Calculated properties

compound  case  theory  remark  height h above the top non-H atom of the adsorbate-free slab [Å]
bare β-Si3N4(0001)  F atom (in C2F3; bonded to C; F-C 1.31 Å) of reacted hexafluorobutadiene (split into C2F3 (on N and Si), C2F2 (on N and Si) and F (on Si)), coverage 0.67 per nm²  r2SCAN+rVV10  the surface is metastable, as it has a lower form; other products may be lower  2.0